First-principles data

Q: What does ωB97M-V//r²SCAN+rVV10 give for the etch step (*NH)2(*O)SiF + HF(g) + H2O(g) → (*NH)(*O)SiF2···*NH2 + H2O(g) (HF adding across the Si-N back bond, with H2O as the proton's relay; NH in place of two of the site's O neighbours) on hydroxylated α-cristobalite SiO2(101) with 4.9 single silanols per nm² (lateral cell area of 1.63 nm²) (remark: r2SCAN+rVV10 missed its lab check on barriers; a better way to the gas may need less)?
A: The highest overall barrier between any state and a later state, with the desorption step counted is 0.94 eV.